| Crystal | Space group | Theory | Remark | Energy of mixing from Ge2S2SeTe and Sn2S2SeTe in the Pm structure [meV/atom] |
|---|---|---|---|---|
| monoclinic ordered Sn0.25Ge0.75SSe0.5Te0.5 | Cm | r²SCAN+D3(BJ) | doubtful: the cell and its end members may not have kept one structure | 15.24 |